formula, symmetry, theory, result
monoclinic W3Ge2, "P2_1/m, #11", r2SCAN meta-GGA, ΔEf 0.10 eV per atom
tetragonal BeSb2, "P4_2/ncm, #138", r2SCAN+rVV10, calculated VBM–CBM gap 0.07 eV
tetragonal LiGa2AsSe2, "I-4m2, #119", r2SCAN meta-GGA, ΔEf -0.84 eV per atom
rhombohedral Sc2GeSe5, "R-3m, #166", r2SCAN+rVV10, ΔEf -1.21 eV per atom